First-principles data

Compound & System & Method & Remark & Isotropic ⁶⁹Ga hyperfine coupling a [MHz] & Axial ⁶⁹Ga hyperfine coupling b (A∥ = a + 2b) [MHz] \\
\hline
wurtzite GaN & Fe–Mg defect pair (FeGa–MgGa), charge 0, spin 2, about Cs symmetry, nucleus: Ga with 4 N at 1.91 to 1.98 Å, 3.21 Å from the atom with the most spin, mean of 2 alike & hybrid DFT (HSE06) & the isotropic part lacks core polarization & 10.2 & 1.09 \\